DFT results

PBEsol gives orthorhombic LiNiY in Pmma a mean atomic volume of 20.3 A^3/atom.
r2SCAN predicts that orthorhombic CuSrO2 (at 15 GPa) has a mean atomic volume of 12.6 A^3/atom.
r²SCAN+rVV10 predicts that rhombohedral PoSe2 in R-3m (+3% uniaxial strain along [1-100]) has a mean atomic volume of 29.8 A^3/atom.
r²SCAN+D3(BJ) gives trigonal TaZrSe2Te2 in P-3m1 a mean atomic volume of 26.1 A^3/atom.